Calculations on F<sub>O</sub> in theta-aluminum(III) oxide (#12) (on the O site with 3 Al neighbours at a mean 1.79 Å, net spin 1 μB at charge 0 and 0 μB at charge -1, in a metastable form at charge -1) with DFT-r2SCAN (remark: one charge is never the lowest (negative U); this method missed its lab check) yield a charge-state transition level (0/1-) referenced to the VBM of 5.16 eV and a charge-state transition level (0/1-) under the CBM of 0.40 eV.